DFT results

| Formula | Space group | System | Functional | Remark | Result | experiment |
|---|---|---|---|---|---|---|
| Ta2O5 (tantalum(V) oxide) | #65 | H_i^{0} center, 28-atom host supercell | PBEsol | - | maximum atomic displacement in the host lattice 0.404 angstrom | - |
| SnSiO4 | Cmmm | N substituting for O (4-fold site), 6.25% N | r2SCAN | - | cell spin magnetic moment 1 μB; largest local magnetic moment (spin contribution) 0.665 μB | - |
| PdSi (palladium monosilicide) | #198 | (001)-oriented surface, thickness t = 7.3 Å | PBEsol | - | density of states within about 0.2 eV of the Fermi energy 0.325 states/eV per atom | - |
| ordered Hf0.75Ti0.25Te2 | #10 | - | r2SCAN+rVV10 | doubtful: the average over energy may be far from the value at the Fermi level itself, and can even change the other way | density of states within about 0.4 eV of the Fermi energy 0.274 states/eV per atom | - |
| AgZn2InSe4 | #1 | - | LDA | - | calculated energy gap between occupied and unoccupied states 0.043 eV | - |
| Ti2C (dititanium carbide) | #227 | - | PBEsol | - | unit cell dimension a 8.550 angstrom | a = 8.6 Å (ordered carbon vacancies, 33 at.% C) |
| wurtzite gallium(III) arsenide | - | - | r2SCAN+D4 | - | calculated E_g 0.94 eV | GaAs (F-43m): band gap = 1.4 eV (300 K) |
| Heusler LiPd2Ga | Fm-3m | - | PBEsol | - | unit cell dimension a 5.968 angstrom; density ρ 9.045 g/cm^3; mean distance to the closest neighbouring atom 2.584 angstrom; smallest interatomic separation 2.584 angstrom | - |